| compound | system | functional | remark | reaction energy per molecule (from the uncoated surface and the gas, negative if favourable) [eV] |
|---|---|---|---|---|
| clean monoclinic ZrO2(001) | ordered monolayer of the carboxylic acid C9H18O2 (R-COOH → RCOO* + H*, R = octyl, H* on a surface anion), molecules packed at 2.48 per nm², 2 to a cell | BEEF-vdW on rev-vdW-DF2 geometries | not checked against measurements; the surface may rebuild to a lower form; includes a rearrangement of the surface | -2.33 |